First-principles data

Cs3Rb2I5 (space group C2/m, No. 12) by r2SCAN+rVV10 => ΔE(VB1–VB2) 0.00 eV
NH4NaLi2(SO4)2 (space group C2, No. 5) by r2SCAN => ΔE(VB1–VB2) 0.01 eV
MgBe2Br6 (space group C2/c, No. 15) by r2SCAN+rVV10 => ΔE(VB1–VB2) 0.00 eV
SrSi7P10 (space group P1, No. 1) by r2SCAN => ΔE(VB1–VB2) 0.40 eV